| crystal | space group | system | theory | remark | result | experimental value |
|---|---|---|---|---|---|---|
| (100) tetragonal AgCu2Al2 surface | P4/mbm, tetragonal | film thickness 10.7 Å | DFT-PBEsol | - | work function φ 4.50 eV | - |
| monoclinic Sc4IrBi2 | C2/c, monoclinic | - | DFT (r2SCAN) | - | near-Fermi-level density of states (DOS, window half-width ≈ 0.4 eV) 0.646 states/eV per atom | - |
| cubic Cu4InSb | F-43m, cubic | Pb on the Sb site (PbSb), 1-in-4 replacement | BLYP | doubtful: it includes the strain energy of another functional's geometry | substitution energy E_sub -0.21 eV | - |
| HfTi3Mo4C8 | P2/m | neutral C vacancy (site 1 of 3), 32-atom cell, from the pure elements | hybrid DFT (HSE06) | doubtful: it includes the strain energy of another functional's geometry | E_form -0.46 eV | - |
| Cs2KRhF6 | Fm-3m | (110) surface, 9.6 Å film | hybrid DFT (HSE06) | - | ionization energy 6.03 eV | - |
| rhombohedral TaWS2Se2 | R3m, rhombohedral | As on the S site (AsS) (next to 3 W), 25% As-doped | r2SCAN+D3(BJ) | - | unit-cell edge length a 3.333 Å; cell parameter along the c axis 37.55 Å; avg. dopant–NN distance (3 neighbors) 2.516 Å; volume change per atom 0.956 % | - |
| (010) monoclinic Ga4N3As surface | Cm, monoclinic | film thickness 8.4 Å | HSEsol | - | computed smallest valence-to-conduction band gap at the same k-point 1.451 eV | - |
| monoclinic SnGe3STeSe2 | Pm, monoclinic | - | DFT-PBEsol | - | E_f -0.26 eV/atom | - |
| Sc3Ir2Ni | P4/mmm | (101) surface, 6.0 Å film | PET-OMat-S (machine-learned potential) | - | E_surf 1.74 J/m2 | - |
| cubic ZrRuIrAl | F-43m, cubic | - | SG4 | without LO-TO splitting | highest-frequency Γ mode without LO–TO splitting 288 1/cm | - |
| (010) monoclinic PtNi2Ag3O6 surface | C2/m, monoclinic | film thickness 13.5 Å | DFT-PBEsol | - | magnetization M 0.25 Bohr magnetons per atom | - |
| trigonal Ga5Al3N5P3 | P3m1, trigonal | - | DFT-PBEsol | - | near-Fermi-level density of states (DOS, window half-width ≈ 0.4 eV) 0.068 states/eV per atom | - |
| ceria (CeO2) | Fm-3m, cubic | (111) slab, film thickness 6.2 Å | hybrid DFT (HSE06) | - | computed band-gap energy 3.56 eV | bulk CeO2 (Fm-3m): band gap = 3.2 eV (approximate value) |
| Fe2Co3Pt2 | C2/m | - | DFT-PBEsol | - | computed band-gap energy 0.00 eV | - |
| YRuRh2C | P4/mmm | neutral Rh vacancy, 30-atom cell, from the pure elements | DFT-PBEsol | - | E_form 1.21 eV | - |
| WRuCu2Al6 | Amm2 | (010) surface, 6.4 Å film | DFT-PBEsol | - | work function φ 4.58 eV | - |